Simulation summary

gaseous YO, name: yttrium monoxide
functional: binary-encounter-Bethe (BEB) theory on G0W0 levels//ωB97X-D3(BJ)
remark: not checked against measurements
total EI cross section (8 eV): 0.727 Å²
total EI cross section (10 eV): 1.48 Å²
total EI cross section (12 eV): 2.58 Å²
total EI cross section (15 eV): 3.92 Å²
total EI cross section (20 eV): 5.37 Å²
total EI cross section (30 eV): 6.78 Å²

α-Al$_2$O$_3$, C–C complex (C$_{\mathrm{Al}}$–C$_{\mathrm{Al}}$), charge +3, spin 1/2, about C1 symmetry, nucleus: C with 3 O at 1.26 to 1.31 Å, part of the defect, 2.83 Å from the atom with the most spin
functional: DD-PBE0 on HSE06 geometries
¹³C isotropic hyperfine parameter a$_{iso}$: -0.18 MHz
anisotropic ¹³C HFC A$_{aniso}$ (A∥ = A$_{iso}$ + 2A_aniso): 0.85 MHz
integrated spin magnetization in the atom's Voronoi volume: 0.000 electrons

zinc-blende SiGe [F-43m], Nb on Si's site, an ordered alloy, charge -1, spin 1, about Td symmetry, nucleus: Nb with 4 Ge at 2.53 Å, part of the defect and with the most spin
functional: HSE
remark: not checked against measurements
⁹³Nb quadrupolar coupling constant (C$_Q$): 0.00 MHz

a-GaZnO (Ga:Zn = 1:2), Zn atom (bonded to 4 O at 1.97 to 2.14 Å), pristine structure from quench run 6
functional: LAK on r2SCAN geometries
remark: such values missed their lab check; a learned potential made the glass
⁶⁷Zn quadrupolar coupling constant C_Q: 24.2 MHz

interfacial Bi at coincident Cu(001)/TiN(001), ground-state solute site, one solute per 0.83 nm² of interface, lattice-matched at 13:9 surface cells with a 33.7° twist, TiN strained by 1.5% and 1.5%
functional: r²SCAN
remark: an idealized interface, with no sites tried inside the TiN
distance from the Bi solute to the nearest Cu atom: 2.67 Å
Bader partial charge of the Bi impurity atom: 0.18 e
atomic volume of the Bi solute (Voronoi): 15.7 Å^3

hydroxylated m-HfO$_2$($\bar{1}$11) (2.3 terminal OH and 2.3 μ-OH per nm²), band of the Hf-F stretch of F bonded to Hf and W (mixed with the antisymmetric W-F stretch of F bonded to Hf and W; skeletal bend at W bonded to five F and two O; the lower in wavenumber of 2 such; one mode per cell) at the reacting site after the step O-H* + WF6 → O-WF5* + HF, 1.3 nm² supercell
functional: rev-vdW-DF2
remark: such values missed their lab check in r2SCAN+rVV10; other bonds also changed, which the equation doesn't show; the product may have lower forms
ν̃_harm: 432 cm-1

H$_2$O(ads) → OH(ads) + H(ads) on Ir(111) at a CH$_2$CHCH$_2$ precoverage of 2.9 nm⁻², 1.03 nm² surface supercell
functional: r2SCAN+rVV10//rev-vdW-DF2
remark: the same calculation in rev-vdW-DF2 missed its lab check on clean surfaces' barriers; any barrier to entering the layer is left out
transition-state energy referenced to the vapor-phase reactant: 0.11 eV

ordered Ga$_{0.25}$Al$_{0.75}$P [No. 215], Mg interstitial (Mg$_{\mathrm{i}}$), ordered alloy
functional: r²SCAN
shortest Mg–P separation, defect charge 0: 2.41 Å

a-GaZnO (Ga:Zn = 2:1), O atom (bonded to 2 Ga and 2 Zn; 3.88 Å from the defect) at interstitial H (charge -1; as a hydroxyl; nearest metals Ga at 2.4 Å, Zn at 2.5 Å, Zn at 2.7 Å, Ga at 3.2 Å and Ga at 3.2 Å)
functional: r²SCAN
remark: not checked against measurements; a learned potential made the glass; metals trap two of the electrons; without the cell's charged background, about 0.2 eV higher per unit of positive charge; with the core hole its sign may differ
O 1s binding energy shift without final-state effects, relative to the O average in the defect-free film: -0.26 eV
initial-state ΔBE(O 1s) vs. the same atom without the defect: -0.12 eV

an extra Li atom in amorphous Ta75Si25, relaxed from the largest voids, mean over sites
functional: r²SCAN
remark: not checked against measurements; a learned potential made the glass
solution energy relative to bulk Li: 1.42 eV

amorphous SiO2 with 4.1 OH per nm², C atom (in C2H8NSi; bonded to 3 H and C) of the adsorbed product of the step O-SiH2(NEt2)* → O-SiH2(NHEt)* + CH2=CH2 (earlier: SiH2(NEt2)2 binds at O-H and loses NEt2 as HNEt2), coverage 0.69 per nm²
functional: PBEsol ΔSCF on r2SCAN+rVV10 geometries
remark: its lab check passed, but had no case like this; one small patch, and a learned potential made the glass; the surface is metastable, as it has a lower form; the product may have lower forms
binding energy E$_b$ of the carbon 1s level with respect to the vacuum level of the surface without adsorbates (calibrated to one measured line): 290.11 eV

Si$_2$Cl$_6$* → SiCl$_2$SiCl$_3$* + Cl* on tetragonal MoSi$_2$(112), Si-terminated, 1.8 C$_6$H$_6$ nm⁻² precoverage, 1.65 nm² surface supercell
functional: harmonic transition-state theory on r2SCAN+rVV10//rev-vdW-DF2
remark: the same calculation in rev-vdW-DF2 missed its lab check on clean surfaces' barriers; may be too fast, as any rise to the separated fragments isn't counted
base-10 logarithm of the forward reaction rate constant in s⁻¹ at 200 °C: 4.6
base-10 logarithm of the forward reaction rate constant in s⁻¹ at 300 °C: 5.9
base-10 logarithm of the forward reaction rate constant in s⁻¹ at 400 °C: 6.8
log10(reaction probability per collision from the gas) at 300 °C, site blocking by the layer ignored: -5.0

aqueous H$_2$O$_2$ oxidation, with HCl participating, of the Ge–Si bond in a cluster mimicking SiGe (GeH$_2$(SiH$_3$)-SiH$_3$), one-step oxidation mechanism, with 3 additional explicit waters, etchant as a preformed complex at 1 M
functional: ωB97M-V/C-PCM//B3LYP-D4
remark: this method missed its lab check; the change with temperature is unreliable; ωB97M-V's barriers for Ge and SiGe are far above those from measured etch rates
lg(k/s⁻¹) per bond from Eyring theory at 80 °C and c(preassociated etchant) = 1 mol/L: -9.1

interphase-boundary diffusion of Cu along coincidence-matched Ru(0001)/Ti-terminated TiN(111), lattices matched 16:13 by surface cells, in-plane rotation 13.9°, TiN lattice strained to fit by 0.3% and 0.3%
functional: r²SCAN
remark: this method missed its lab check; an idealized interface
diffusion barrier of the Cu_RuV_Ru pair along [2$\bar{1}$$\bar{1}$0]: 2.36 eV
diffusion barrier of the Cu_RuV_Ru pair along [01$\bar{1}$0]: 2.36 eV

MoF$_5$ adsorbed on the Mo(110) surface precovered with 10.7 × 10^14 F atoms/cm², 1.12 nm² surface supercell
functional: rev-vdW-DF2
remark: this method missed its lab check on clean surfaces; the layer rearranges into a higher form than its reference, and a lower one may exist; an adsorbed state may be short-lived; it may split as it lands; the layer has a lower arrangement that the search missed
E$_{ad}$ (negative = bound): -2.64 eV
change in adsorption energy relative to the clean surface (positive = weaker binding): 1.36 eV

a-InZnO (In:Zn = 1:1), Zn atom (bonded to 4 O; 2.34 Å from the defect) at interstitial H (charge -1; as a hydroxyl; nearest metals Zn at 2.3 Å, Zn at 2.5 Å, In at 2.8 Å, Zn at 3.3 Å and In at 3.3 Å)
functional: LAK on r2SCAN geometries
remark: such values missed their lab check; a learned potential made the glass; it may ionize in a larger cell; metals trap two of the electrons, and in HSE06 such forms are almost never as stable as charge +1
⁶⁷Zn quadrupolar coupling constant C_Q: 31.9 MHz

Ru$_2$Al$_3$ [No. 139], vacancy-assisted Mg migration, substitutional on the Al site, paired with V_Al
functional: r²SCAN
Q$_{Bader}$(Mg), lowest-energy state: 1.59 e
m_Mg, lowest-energy state: 0 Bohr magnetons
relaxation volume in the lowest-energy state: -3.2 Å^3
shortest Mg–Ru interatomic distance in the most stable configuration: 2.61 Å
shortest Mg–Al interatomic distance in the most stable configuration: 2.68 Å

a-InZnO (In:Zn = 1:2), O atom (bonded to 2 In and 2 Zn; 3.42 Å from the defect) at an O vacancy holding one H (charge -1; as H on metal; the missing O was bonded to 2 In and 2 Zn; nearest metals Zn at 1.9 Å, In at 2.1 Å, In at 2.3 Å, Zn at 2.7 Å and Zn at 3.2 Å)
functional: LAK on r2SCAN geometries
remark: such values missed their lab check; a learned potential made the glass; it may ionize in a larger cell; metals trap two of the electrons, and in HSE06 such forms are almost never as stable as charge +1
C_Q(¹⁷O): 2.38 MHz

(2×1)-reconstructed Si(100) surface with each dimer atom capped by one F, N atom (bonded to 2 C and Ta; one of 4 alike) of intact adsorbed Ta(NMe2)5, adsorbed at an areal density of 0.85/nm²
functional: HSE06 ΔSCF on r2SCAN+rVV10 geometries
remark: not checked against measurements; at best metastable, as a reacted form is lower
core-level N 1s binding-energy shift relative to N bonded to 2 C and Ta in gaseous Ta(NMe2)5, a mean over 5 such atoms: 0.88 eV

NiSi$_2$ [No. 225], random substitution of silicon by chlorine, c = 12.1/100 per lattice site, or 18% relative to Si sites only
functional: GGA-PBEsol
remark: the lattice partly rebuilt itself on relaxing; a cell changed shape, which a film might not allow
typical d$_{NN}$(Cl–Cl): 3.01 Å
typical distance d(Cl–Ni) to the closest Ni atom: 2.26 Å
typical distance d(Cl–Si) to the closest Si atom: 2.39 Å
typical d$_{NN}$(Ni–Ni): 3.55 Å
typical distance d(Ni–Si) to the closest Si atom: 2.26 Å
typical d$_{NN}$(Si–Si): 2.54 Å

InAl3P4 [P-43m], Ta on In's site, an ordered alloy
functional: DD-RSH-CAM
zero-phonon line for hole capture in charge state 0: 1.30 eV
reorganisation energy λ for hole capture by a centre of charge 0: 0.16 eV
mean phonon energy of the q → q + 1 hole-capture transition with q = 0: 45 meV
S (Huang–Rhys, lower bound) for h⁺ capture at q = 0: 3.5
classical barrier for nonradiative hole capture in charge state 0: 2.05 eV
emission peak energy for radiative hole capture in charge state 0: 1.14 eV

Re [No. 194], isolated 0.22 nm thick (0001) slab, 1 monolayer, 300 K, transport along [11$\bar{2}$0]
functional: RPBE on rescaled r2SCAN geometries
remark: not checked against measurements; the relaxation wasn't fully converged
conductance per unit width in the ballistic limit (Fermi energy shifted by -0.2 eV): 9.34 G₀/nm
conductance per unit width in the ballistic limit (Fermi energy shifted by -0.1 eV): 9.29 G₀/nm
conductance per unit width in the ballistic limit (Fermi energy shifted by +0.1 eV): 9.49 G₀/nm
conductance per unit width in the ballistic limit (Fermi energy shifted by +0.2 eV): 9.55 G₀/nm

a-InZnO (In:Zn = 2:1), O atom (bonded to 4 In; 3.91 Å from the defect) at an O vacancy (charge 0; the missing O was bonded to 1 In and 2 Zn; nearest metals Zn at 1.7 Å, In at 1.8 Å, Zn at 2.4 Å, In at 3.5 Å and In at 3.5 Å)
functional: r²SCAN
remark: not checked against measurements; a learned potential made the glass; includes a lasting rearrangement of the glass; with the core hole its sign may differ
O 1s binding energy shift without final-state effects, relative to the O average in the defect-free film: 0.45 eV
initial-state ΔBE(O 1s) vs. the same atom without the defect: -0.12 eV

gas-phase H2O activation by RhCl3 through oxidative addition to yield RhH(OH)Cl3
functional: transition-state theory with Eckart tunneling on PBE0-D3(BJ)//ωB97X-D3(BJ)
remark: the same calculation in ωB97M-V missed its lab check on rates; a ground state's spin is unsure; needs a change of spin, so may be far slower; may be far slower at low pressure; a path in another spin may be far faster
log10 of the triplet-channel high-pressure limiting rate coefficient in cm³ molecule⁻¹ s⁻¹ at 100 °C: -28.5
log10 of the triplet-channel high-pressure limiting rate coefficient in cm³ molecule⁻¹ s⁻¹ at 200 °C: -25.1
log10 of the triplet-channel high-pressure limiting rate coefficient in cm³ molecule⁻¹ s⁻¹ at 300 °C: -22.9
log10 of the triplet-channel high-pressure limiting rate coefficient in cm³ molecule⁻¹ s⁻¹ at 400 °C: -21.3

β-Si3N4 [P63/m], Hf on Si's site next to Hf on Si's site, charge 0, atom: N with 1 Si at 1.67 Å and 2 Hf at 1.98 Å, 2.0 Å from the defect
functional: PBEsol ΔSCF on r2SCAN geometries
remark: such values missed their lab check
N 1s BE shift referenced to the same crystallographic site in the pristine host: -1.16 eV
N 1s core-level binding energy shift relative to the average over N sites in the perfect crystal: -1.06 eV

bare W(110), band of the symmetric N-C stretch of CH3 bonded to N (one mode per cell) at the reacting site after the step SiMe3(NMe2) → SiMe3* + NMe2*, 1.1 nm² cell
functional: r2SCAN+rVV10
remark: such values missed their lab check in r2SCAN+rVV10; the product may have lower forms
ν̃_harm: 916 cm-1
harmonic vibrational frequency upon H-to-D isotopic substitution: 789 cm-1

cation-deficient wurtzite ZnO with 4.17% of cation sites vacant to compensate Ti on 4.17% of cation sites, zero pressure, single Zn$_{44}$Ti$_2$O$_{48}$ SQS realization, uniform (no nucleation or domain walls) switching through the layered hexagonal structure
functional: HSE06 on r2SCAN+rVV10 geometries
remark: not checked against measurements
ferroelectric switching barrier: 91.2 meV per formula unit

tetragonal rutile SnO$_2$, vacancy–N complex (V$_{\mathrm{O}}$–N$_{\mathrm{O}}$), Cs configuration, almost C2v, q = +1
functional: HSE06 at r2SCAN's lattice
⟨d(N–Sn)⟩ over 2 Sn neighbors of the defect N: 1.974 Å

solid Sn(C12H20P)2 (C12H20P has SMILES CC(C)(C)c1ccc(C(C)(C)C)[p-]1), molecular crystal, sp. gr. P21/c, Z$_{prim}$ = 8, one ordered configuration of the disordered crystal
functional: PBE0-D4//rev-vdW-DF2
remark: the same calculation in rev-vdW-DF2 missed its lab check on differences between like compounds
sublimation energy at 0 K without ZPE: 118.3 kJ mol⁻¹
ΔH$_{subl}$ at 298 K (est., static energy less 2RT): 113.3 kJ mol⁻¹
dispersion component (D4) of the static energy of sublimation: 143.5 kJ mol⁻¹

wurtzite ZnO with Li on 25% of the cation sites and Al on 25% of the cation sites, stress-free, one quasi-random Zn24Li12Al12O48 cell
functional: HSE06 on r2SCAN+rVV10 geometries
remark: this method missed its lab check
computed energy band gap (counting any defect levels): 2.8 eV

ordered Sc$_{0.125}$Al$_{0.875}$N [No. 8], Au incorporated on the Sc sublattice (Au$_{\mathrm{Sc}}$), ordered alloy, under the most favorable growth conditions for the defect, Δμ_Au = 0 eV and Δμ_Sc = -3.33 eV relative to the elemental phases
functional: r2SCAN with HSE06 band edges
remark: the host itself is unstable; the chemical potentials are unsure; the defect may not keep this charge in a larger cell; an unsure finite-size correction; not checked against measurements
formation energy (charge +3, Fermi level at VBM): 2.98 eV

InSb (space group F-43m) doped with 4.5×10²⁰ cm⁻³ Zn occupying 3.12% of the In sublattice, regular array of uncharged dopant atoms, r2SCAN+rVV10-optimized cell of the undoped host, spin-orbit effects omitted
functional: TASK on r2SCAN geometries
remark: the same calculation in HSE06 missed its lab check
Burstein–Moss shift ΔE$_{BM}$ (undoped host, rigid bands, same hole concentration): 0.407 eV
optical effective mass m*$_{opt}$ (undoped host, rigid bands, same hole concentration): 0.362 m_e
unscreened plasma frequency ħω_p (rigid-band model of the undoped host, same hole density): 1.31 eV